Simulation summary

Crystal, Case, Method, Remark, ΔE_seg of the lowest-energy segregation site vs. the most stable bulk Mo site (negative = favourable) [eV]
W at the Σ9 (221)[11̄0] symmetric tilt grain boundary in bcc Mo, 1.12 at/nm² of solute, RPBE, the same calculation in r2SCAN missed its lab check; the solute's site lies off the boundary plane, 0.00